Calculated properties

(101̄0) Ga₅PtSc₃ surface (P6̄2m), 22.9 Å film
functional: HSEsol
density of states within about 0.2 eV of the Fermi level: 0.264 states/eV per atom